Simulation summary

1. aqueous cleavage of the Si-O bond of Si(OH)2-O in the ring Si(OH)2O(SiH2O)3 (a cluster model of SiO2) by OH⁻ with N(CH3)4⁺, associative mechanism, 3 additional explicit waters, preformed etchant complex at 1 mol/L: ωB97M-V/C-PCM//B3LYP-D4 (remark: this method missed its lab check) Gibbs energy barrier at 25 °C (largest rise from the reactants or any minimum reached first) 49.0 kJ/mol, log10 of the Eyring rate per bond in s⁻¹ (25 °C, 1 mol/L of preassociated etchant) 4.2
2. wet chemical oxidation of the Si-Si bond of Si(SiH3)(OH)2-SiH3 (Si cluster model) with aqueous HOCl, 3 extra explicit H2O, [etchant] = 1 M, multistep oxidation, not the lowest path found: LC-ωPBE-D3(BJ)/SMD//B3LYP-D4 (remark: this method missed its lab check; only the oxidant's O transfer was searched, and its Cl transfer may be much faster) Gibbs energy barrier at 25 °C (largest rise from the reactants or any minimum reached first) 102.6 kJ/mol